Relaxed structures from a DFT study of N on O's site at the perfect basal screw dislocation in ZnO (P63mc)

They can include metastable forms and reference structures, such as a clean host or a free molecule. Learned potentials proposed many of the starting structures, and made any amorphous part.

The defect in the dipole's cell (NO287Zn288, charge +2, net moment 1 μB), relaxed in r2SCAN:
576
Lattice="16.8602 -15.5683 1.6174 16.7856 15.5684 -1.618 0 0 12.941" pbc="T T T"
Zn 10.49 8.117 -0.671
Zn 23.611 5.482 -0.561
O 23.598 7.444 -0.65
O 12.347 7.498 -0.473
Zn 21.737 8.096 -0.467
O 21.734 10.068 -0.46
Zn 12.431 10.601 -0.487
O 21.765 4.841 -0.358
Zn 12.365 5.506 -0.397
O 17.992 7.462 -0.38
Zn 16.125 8.081 -0.38
O 16.115 10.061 -0.39
Zn 17.989 10.679 -0.378
O 16.132 4.866 -0.298
Zn 17.997 5.487 -0.29
O 17.965 12.655 -0.301
Zn 16.104 13.27 -0.3
O 12.341 2.288 -0.184
Zn 21.746 2.873 -0.197
O 17.986 2.269 -0.125
Zn 16.115 2.894 -0.123
O 16.14 -0.31 0.131
Zn 18.005 0.301 0.122
O 21.8 -0.316 0.182
Zn 12.38 0.326 0.198
O 3.922 2.276 0.205
Zn 30.126 2.945 0.199
Zn 16.121 -2.283 0.299
Zn 23.652 0.296 0.313
O 12.382 -2.901 0.389
Zn 21.728 -2.296 0.387
O 10.536 -0.291 0.416
Zn 7.715 2.868 0.453
Zn 23.588 -4.902 0.64
O 23.608 -2.908 0.592
Zn 10.529 -2.253 0.591
O 26.728 2.075 0.59
O 7.716 4.851 0.579
O 10.523 -5.495 0.696
Zn 26.397 5.49 0.665
N 27.013 0.738 0.841
O 27.349 -5.403 0.901
Zn 27.352 -2.833 0.922
O 9.548 7.481 0.939
Zn 6.804 -4.849 0.978
O 6.793 -2.875 1.017
Zn 9.549 5.485 0.997
Zn 24.526 8.11 0.963
O 24.563 4.838 1.092
O 20.799 7.46 1.146
O 13.321 10.047 1.14
O 29.222 -2.941 1.216
Zn 4.931 -2.273 1.228
O 9.487 2.256 1.25
O 13.314 4.882 1.213
Zn 20.801 5.491 1.247
O 15.182 7.462 1.235
Zn 13.317 8.062 1.156
Zn 18.929 8.085 1.237
O 18.927 10.06 1.236
Zn 15.19 10.676 1.234
Zn 20.79 10.695 1.155
Zn 6.775 0.356 1.291
O 18.941 4.864 1.327
Zn 15.187 5.483 1.316
O 15.149 12.657 1.312
Zn 18.91 13.281 1.316
O 4.932 -0.301 1.434
Zn 29.231 0.459 1.419
O 20.8 2.265 1.428
Zn 13.297 2.909 1.432
Zn 24.278 2.965 1.358
O 32.928 -0.324 1.479
Zn 1.163 0.303 1.493
O 15.162 2.282 1.491
Zn 18.92 2.893 1.488
O 18.96 -0.317 1.74
Zn 15.192 0.312 1.745
O 15.168 -13.316 1.762
Zn 18.925 -12.67 1.755
O 13.33 -0.303 1.818
Zn 20.818 0.307 1.783
Zn 4.87 2.903 1.824
O 18.928 -10.698 1.922
Zn 15.208 -10.061 1.936
O 15.186 -2.902 1.918
Zn 18.926 -2.292 1.916
O 29.217 2.356 1.882
O 13.328 -10.68 2.044
Zn 20.795 -10.076 1.999
O 15.185 -8.096 2.011
Zn 18.922 -7.485 2.005
O 18.925 -5.508 1.998
Zn 15.187 -4.873 2.009
O 20.798 -2.918 1.999
Zn 13.319 -2.272 2.005
O 24.662 -0.289 1.988
Zn 9.546 0.342 2.023
O 6.706 2.257 2.041
O 20.791 -8.1 2.093
Zn 13.325 -7.461 2.098
O 13.321 -5.495 2.11
Zn 20.789 -4.9 2.073
O 9.574 -2.879 2.211
Zn 24.554 -2.274 2.197
Zn 6.75 5.455 2.202
O 9.589 -8.119 2.299
Zn 24.534 -7.512 2.279
O 24.541 -5.516 2.251
Zn 9.59 -4.848 2.312
Zn 27.439 3.052 2.283
O 27.345 4.96 2.314
O 7.738 -5.49 2.597
Zn 26.372 -4.944 2.591
O 26.404 -2.899 2.581
Zn 7.744 -2.238 2.641
O 10.509 4.864 2.61
O 23.59 7.477 2.584
Zn 10.498 8.057 2.574
Zn 23.584 5.529 2.716
O 3.99 -2.899 2.842
Zn 30.157 -2.283 2.844
Zn 12.37 5.479 2.839
O 12.361 7.459 2.765
Zn 21.721 8.107 2.765
O 16.123 10.057 2.844
O 21.73 10.077 2.773
Zn 12.37 10.669 2.75
O 7.788 -0.266 2.868
Zn 26.321 0.429 2.854
O 23.497 2.213 2.939
Zn 10.487 2.898 2.866
O 16.126 4.868 2.933
O 21.741 4.866 2.873
Zn 17.991 5.489 2.941
O 17.992 7.463 2.853
Zn 16.123 8.078 2.854
Zn 17.993 10.679 2.856
O 17.971 12.655 2.931
Zn 16.107 13.264 2.934
O 30.103 -0.304 2.984
O 12.342 2.284 3.047
O 2.114 -0.315 3.103
Zn 3.981 0.324 3.058
Zn 32.008 0.293 3.105
O 17.978 2.272 3.103
Zn 16.106 2.895 3.109
Zn 21.644 2.906 3.087
O 17.983 -13.301 3.371
Zn 16.127 -12.675 3.375
O 16.138 -0.31 3.363
O 21.756 -0.336 3.413
Zn 12.38 0.321 3.43
Zn 18.003 0.304 3.353
O 3.924 2.275 3.439
Zn 17.994 -10.077 3.54
O 17.99 -2.91 3.53
Zn 16.12 -2.282 3.534
Zn 30.18 2.937 3.516
O 16.121 -10.707 3.556
O 21.741 -10.691 3.614
O 17.984 -8.104 3.622
Zn 16.122 -7.469 3.629
O 16.12 -5.498 3.629
Zn 17.988 -4.885 3.614
O 12.382 -2.904 3.624
Zn 21.727 -2.314 3.618
O 10.536 -0.294 3.65
Zn 23.583 0.293 3.575
Zn 12.444 -10.02 3.677
O 12.392 -8.066 3.728
Zn 21.738 -7.496 3.709
O 21.74 -5.511 3.69
Zn 12.387 -4.874 3.731
O 26.297 2.294 3.688
Zn 7.713 2.854 3.686
O 23.609 -2.898 3.807
Zn 10.529 -2.257 3.827
O 7.711 4.834 3.812
O 23.6 -8.126 3.896
Zn 10.523 -7.464 3.924
O 10.522 -5.493 3.931
Zn 23.59 -4.887 3.873
Zn 26.361 5.533 3.946
O 27.368 -5.52 4.152
Zn 6.802 -4.845 4.214
Zn 27.366 -2.283 4.215
Zn 9.546 5.454 4.234
O 9.54 7.439 4.18
Zn 24.512 8.126 4.212
O 6.793 -2.87 4.252
O 27.358 -0.307 4.329
O 24.537 4.85 4.312
O 29.211 -2.917 4.446
O 20.795 7.472 4.383
Zn 13.313 8.07 4.379
O 13.315 10.05 4.352
Zn 20.792 10.695 4.395
Zn 4.929 -2.274 4.463
Zn 6.777 0.35 4.528
O 9.489 2.251 4.485
Zn 24.517 2.888 4.498
O 13.317 4.866 4.452
Zn 20.785 5.505 4.492
O 15.181 7.461 4.47
Zn 18.923 8.088 4.473
O 18.928 10.062 4.472
Zn 15.185 10.664 4.464
O 15.166 12.642 4.548
Zn 29.204 0.312 4.648
O 18.928 4.868 4.562
Zn 15.184 5.484 4.551
Zn 18.913 13.278 4.551
O 4.932 -0.301 4.668
O 32.951 -0.33 4.708
Zn 1.179 0.3 4.727
O 15.163 2.278 4.726
O 20.741 2.253 4.689
Zn 13.296 2.896 4.668
Zn 18.88 2.899 4.737
O 15.209 -13.313 5.007
Zn 18.926 -12.672 4.988
O 18.937 -0.325 4.977
Zn 15.191 0.308 4.979
Zn 20.793 0.297 5.024
O 13.328 -0.305 5.052
O 29.147 2.263 5.071
Zn 4.872 2.9 5.058
O 18.928 -10.7 5.157
Zn 15.219 -10.058 5.182
Zn 20.796 -10.079 5.232
O 15.188 -8.093 5.25
Zn 18.922 -7.486 5.239
O 18.923 -5.51 5.232
Zn 15.188 -4.873 5.248
O 15.184 -2.902 5.152
O 20.79 -2.924 5.231
Zn 13.317 -2.275 5.24
Zn 18.919 -2.299 5.151
O 24.624 -0.3 5.195
O 13.341 -10.678 5.3
O 20.79 -8.103 5.324
Zn 20.788 -4.904 5.309
Zn 9.546 0.337 5.258
O 6.707 2.252 5.281
Zn 27.313 2.908 5.338
Zn 13.327 -7.457 5.357
O 13.321 -5.49 5.355
O 9.574 -2.88 5.449
Zn 24.557 -2.287 5.423
Zn 6.75 5.449 5.431
O 9.58 -8.078 5.549
Zn 24.545 -7.509 5.51
O 24.556 -5.52 5.471
Zn 9.591 -4.852 5.548
O 27.326 4.858 5.533
O 7.733 -5.476 5.836
Zn 26.406 -4.904 5.768
O 26.396 -2.918 5.804
O 23.586 7.458 5.822
Zn 10.497 8.046 5.791
Zn 7.744 -2.242 5.879
O 10.512 4.853 5.851
Zn 23.582 5.491 5.933
Zn 26.369 0.305 6.001
O 12.363 7.453 5.993
Zn 21.725 8.101 6.006
O 21.729 10.073 6.013
Zn 12.371 10.646 5.972
O 3.994 -2.899 6.079
Zn 30.167 -2.311 6.073
O 7.788 -0.269 6.107
O 23.524 2.23 6.093
Zn 10.489 2.888 6.105
O 21.726 4.868 6.107
Zn 12.372 5.474 6.071
O 17.993 7.463 6.092
Zn 16.123 8.073 6.089
O 16.125 10.05 6.075
Zn 17.992 10.678 6.092
O 30.162 -0.336 6.232
O 16.123 4.867 6.17
Zn 17.988 5.49 6.183
O 17.98 12.653 6.168
Zn 16.115 13.263 6.163
O 2.124 -0.318 6.34
Zn 3.988 0.324 6.295
Zn 32.029 0.293 6.335
O 12.346 2.279 6.287
Zn 21.684 2.903 6.291
O 17.961 2.269 6.355
Zn 16.094 2.896 6.35
O 17.999 -13.304 6.611
Zn 16.149 -12.674 6.626
O 16.127 -0.314 6.603
O 21.753 -0.334 6.642
Zn 17.99 0.3 6.591
Zn 12.382 0.316 6.668
O 3.931 2.275 6.678
Zn 30.115 2.888 6.693
O 16.131 -10.707 6.798
O 21.739 -10.695 6.849
Zn 18.001 -10.076 6.778
Zn 17.985 -4.889 6.849
O 17.983 -2.915 6.767
Zn 16.115 -2.285 6.772
Zn 21.726 -2.312 6.845
Zn 23.586 0.319 6.764
Zn 12.398 -10.057 6.919
O 17.986 -8.104 6.859
Zn 16.122 -7.474 6.872
Zn 21.738 -7.503 6.94
O 16.117 -5.503 6.868
O 21.741 -5.521 6.921
O 12.383 -2.899 6.864
O 10.535 -0.293 6.888
O 26.299 2.197 6.903
Zn 7.713 2.857 6.924
O 12.38 -8.094 6.968
Zn 12.387 -4.867 6.973
O 23.595 -2.917 7.027
O 7.71 4.839 7.049
O 23.598 -8.135 7.122
Zn 23.598 -4.903 7.085
Zn 10.527 -2.256 7.064
Zn 10.524 -7.455 7.173
O 10.523 -5.488 7.173
Zn 26.372 5.483 7.157
O 27.369 -5.537 7.36
Zn 27.367 -2.326 7.42
O 9.544 7.443 7.415
Zn 24.519 8.102 7.441
Zn 6.8 -4.844 7.458
O 6.792 -2.87 7.492
O 27.39 -0.357 7.547
O 24.542 4.823 7.541
Zn 9.548 5.455 7.468
O 20.795 7.468 7.623
Zn 13.318 8.056 7.605
O 13.322 10.037 7.58
Zn 20.79 10.692 7.633
O 29.218 -2.941 7.687
Zn 4.928 -2.273 7.702
O 9.489 2.256 7.726
Zn 24.523 2.854 7.671
O 13.318 4.869 7.691
Zn 20.788 5.499 7.729
O 15.185 7.457 7.709
Zn 18.925 8.087 7.711
O 18.925 10.061 7.711
Zn 15.191 10.658 7.693
Zn 6.776 0.352 7.766
O 18.929 4.866 7.8
Zn 15.188 5.48 7.792
O 15.181 12.635 7.782
Zn 18.91 13.279 7.791
O 4.931 -0.301 7.911
O 32.969 -0.332 7.945
Zn 29.226 0.272 7.865
O 20.763 2.257 7.91
Zn 13.296 2.898 7.908
Zn 1.192 0.303 7.962
O 15.162 2.279 7.972
Zn 18.898 2.896 7.967
O 15.183 -13.31 8.23
Zn 18.936 -12.67 8.228
O 18.934 -0.327 8.211
Zn 15.192 0.309 8.222
Zn 20.788 0.3 8.246
O 13.329 -0.303 8.294
O 29.152 2.226 8.303
Zn 4.873 2.902 8.3
O 18.931 -10.698 8.397
Zn 15.195 -10.077 8.413
O 15.184 -2.906 8.394
Zn 18.915 -2.3 8.382
O 24.614 -0.321 8.399
O 13.327 -10.72 8.526
Zn 20.8 -10.081 8.468
O 15.181 -8.108 8.486
Zn 18.923 -7.488 8.476
O 18.92 -5.512 8.468
Zn 15.185 -4.878 8.486
Zn 20.786 -4.91 8.534
O 20.783 -2.93 8.457
Zn 13.318 -2.272 8.48
Zn 9.547 0.342 8.495
O 6.709 2.257 8.52
Zn 27.312 2.869 8.499
O 20.791 -8.106 8.559
Zn 13.321 -7.472 8.59
O 13.32 -5.504 8.591
Zn 24.547 -2.306 8.63
Zn 24.541 -7.532 8.736
O 24.542 -5.546 8.697
O 9.573 -2.882 8.687
Zn 6.751 5.456 8.671
O 9.585 -8.119 8.783
Zn 9.587 -4.852 8.789
O 27.324 4.812 8.766
Zn 26.396 -4.949 8.961
O 26.375 -2.967 9.006
Zn 10.499 8.052 9.02
O 7.736 -5.495 9.072
Zn 7.744 -2.239 9.117
Zn 26.376 0.289 9.13
O 10.508 4.869 9.094
O 23.593 7.442 9.057
Zn 23.596 5.472 9.155
O 12.362 7.463 9.227
Zn 21.733 8.091 9.241
O 21.731 10.065 9.248
Zn 12.391 10.621 9.201
O 3.99 -2.901 9.318
Zn 30.184 -2.326 9.295
O 7.789 -0.267 9.343
O 23.549 2.221 9.321
Zn 10.486 2.902 9.345
O 21.737 4.863 9.344
Zn 12.372 5.48 9.307
O 17.995 7.46 9.33
Zn 16.127 8.074 9.326
O 16.122 10.053 9.315
Zn 17.991 10.68 9.328
O 16.13 4.865 9.409
Zn 17.997 5.485 9.424
O 17.969 12.656 9.408
Zn 16.105 13.266 9.404
O 30.186 -0.354 9.472
Zn 3.979 0.324 9.536
O 12.342 2.289 9.527
Zn 21.705 2.898 9.51
O 2.112 -0.316 9.589
Zn 32.045 0.293 9.561
O 17.983 2.269 9.595
Zn 16.112 2.892 9.588
O 17.994 -13.301 9.842
Zn 16.138 -12.674 9.842
O 16.138 -0.312 9.842
Zn 18.003 0.299 9.833
O 21.74 -0.344 9.867
Zn 12.381 0.327 9.906
Zn 23.57 0.302 9.947
O 3.924 2.276 9.914
Zn 30.136 2.885 9.892
O 16.124 -10.708 10.03
Zn 17.994 -10.078 10.013
O 17.991 -2.913 10.008
Zn 16.121 -2.284 10.008
O 21.742 -10.691 10.088
Zn 12.392 -10.083 10.141
O 17.986 -8.105 10.096
Zn 16.119 -7.481 10.104
O 16.119 -5.508 10.103
Zn 17.986 -4.89 10.086
O 12.381 -2.905 10.099
Zn 21.711 -2.32 10.068
O 10.536 -0.29 10.124
O 26.323 2.14 10.141
O 12.377 -8.118 10.202
Zn 21.731 -7.508 10.177
O 21.722 -5.525 10.158
Zn 12.383 -4.874 10.205
O 23.578 -2.947 10.232
Zn 7.716 2.869 10.162
Zn 23.581 -4.931 10.298
Zn 10.529 -2.252 10.299
O 7.718 4.854 10.287
O 23.599 -8.125 10.365
Zn 10.522 -7.474 10.401
O 10.522 -5.505 10.407
Zn 26.379 5.465 10.381
O 27.366 -5.515 10.592
Zn 27.409 -2.434 10.561
O 27.437 -0.457 10.64
Zn 6.801 -4.852 10.69
O 6.792 -2.877 10.726
Zn 9.549 5.489 10.709
O 9.546 7.489 10.66
Zn 24.526 8.096 10.67
O 24.552 4.807 10.777
Zn 13.321 8.049 10.842
O 13.324 10.035 10.822
O 29.245 -2.965 10.922
Zn 4.93 -2.274 10.937
Zn 24.556 2.841 10.89
O 13.315 4.885 10.932
O 15.186 7.458 10.945
O 20.801 7.46 10.861
Zn 18.932 8.085 10.946
O 18.926 10.06 10.945
Zn 15.193 10.672 10.929
Zn 20.791 10.691 10.865
Zn 6.775 0.358 10.999
O 9.488 2.26 10.962
O 18.947 4.86 11.039
Zn 15.191 5.48 11.027
Zn 20.806 5.49 10.969
O 15.151 12.654 11.022
Zn 18.91 13.279 11.026
O 4.932 -0.301 11.145
Zn 29.233 0.272 11.066
O 20.808 2.249 11.149
Zn 13.297 2.911 11.145
O 32.926 -0.328 11.21
Zn 1.163 0.298 11.208
O 15.162 2.283 11.203
Zn 18.932 2.888 11.204
O 15.198 -13.313 11.459
Zn 18.925 -12.673 11.465
O 13.331 -0.302 11.527
O 18.959 -0.323 11.452
Zn 15.192 0.313 11.455
Zn 20.82 0.287 11.494
O 29.21 2.211 11.527
Zn 4.87 2.904 11.533
O 18.928 -10.701 11.63
Zn 15.192 -10.081 11.647
O 15.185 -2.906 11.626
Zn 18.927 -2.298 11.622
O 24.531 -0.387 11.606
Zn 27.392 2.848 11.623
Zn 20.795 -10.08 11.706
O 15.179 -8.112 11.721
Zn 18.924 -7.483 11.711
O 18.926 -5.506 11.705
Zn 15.184 -4.878 11.717
O 20.805 -2.915 11.711
Zn 13.32 -2.27 11.711
Zn 9.546 0.347 11.731
O 13.321 -10.728 11.759
O 20.79 -8.104 11.8
Zn 13.319 -7.478 11.816
O 13.319 -5.509 11.823
Zn 20.792 -4.899 11.778
O 6.707 2.261 11.751
O 24.526 -5.507 11.944
O 9.573 -2.882 11.919
Zn 24.464 -2.38 11.857
Zn 6.749 5.461 11.907
O 9.591 -8.14 12.018
Zn 24.532 -7.509 11.978
Zn 9.587 -4.851 12.017
O 27.316 4.758 12.004
Zn 26.374 -4.952 12.171
O 26.38 -2.872 12.229
Zn 26.347 -0.115 12.156
O 7.739 -5.502 12.304
Zn 7.744 -2.237 12.348
O 10.51 4.876 12.322
Zn 30.158 -2.305 12.539
O 3.99 -2.902 12.551
O 7.788 -0.266 12.575
O 23.675 2.227 12.62
Zn 10.488 2.909 12.577
O 2.112 -0.317 12.819
O 30.044 -0.327 12.775
Zn 3.978 0.324 12.767
Zn 31.973 0.289 12.815
O 17.983 -13.305 13.081
Zn 16.126 -12.682 13.086
Zn 17.993 -10.078 13.245
O 17.992 -2.908 13.241
O 16.123 -10.713 13.264
O 21.742 -10.689 13.323
O 17.985 -8.105 13.329
Zn 16.123 -7.474 13.331
O 16.121 -5.502 13.335
Zn 17.988 -4.884 13.321
Zn 12.383 -10.075 13.367
O 12.372 -8.115 13.432
Zn 21.732 -7.498 13.414
O 21.738 -5.513 13.397
Zn 12.385 -4.867 13.434
O 23.599 -8.118 13.601
Zn 10.521 -7.458 13.626
